DFT results

## the transition state in the aqueous cleavage of the Hf-N bond of Hf(OH)3-NHHf(OH)3 (a cluster model of the oxidised surface of a nitride of Hf) by OH⁻, 3 further explicit waters, etchant at 1 mol/L, hydrolysis; at this point: Hf-N breaks
ωB97M-V/SMD//B3LYP-D4 results
Hf-N Wiberg bond order (bond to the leaving group): 0.06
intrinsic atomic orbital charge on the central Hf: 1.74 e
intrinsic atomic orbital charge on the leaving N: -1.00 e

## third intermediate in the aqueous cleavage of the Hf-N bond of Hf(NH2)3-NHHf(NH2)3 (a cluster model of a nitrogen-rich nitride of Hf) by HF2⁻, 3 further explicit waters, etchant at 1 mol/L, a path on which the metal first binds the new group; at this point: with the bond whole and a new group other than water on the metal
ωB97M-V/SMD//B3LYP-D4 results
Hf-N Wiberg bond order (bond to the leaving group): 0.47
intrinsic atomic orbital charge on the central Hf: 1.58 e
intrinsic atomic orbital charge on the leaving N: -0.94 e

## the third intermediate in the aqueous cleavage of the Hf-N bond of Hf(OH)3-NH2 (a cluster model of the oxidised surface of a nitride of Hf) by H2O2 (keeping its O-O bond), 3 further explicit waters, etchant at 1 mol/L, a path on which the metal first binds the new group; at this point: with the bond whole and a new group other than water on the metal
ωB97M-V/SMD//B3LYP-D4 results
Hf-N Wiberg bond order (bond to the leaving group): 0.34
intrinsic atomic orbital charge on the central Hf: 1.66 e
intrinsic atomic orbital charge on the leaving N: -0.79 e